rev-vdW-DF2 predicts that CH2CH2OH adsorbed on the Ir(111) surface precovered with 2.9 × 10^14 PF3/cm² (surface cell area 1.03 nm²) has a closest C(ads)–Ir(surf) contact of 2.12 Å, a closest O(ads)–Ir(surf) contact of 2.24 Å, an intramolecular C–H bond length of the adsorbed species of 1.10 Å, a length of the C–C bond in the adsorbed state of 1.51 Å, an intramolecular C–O bond length of the adsorbed species of 1.47 Å and an intramolecular O–H bond length of the adsorbed species of 0.98 Å.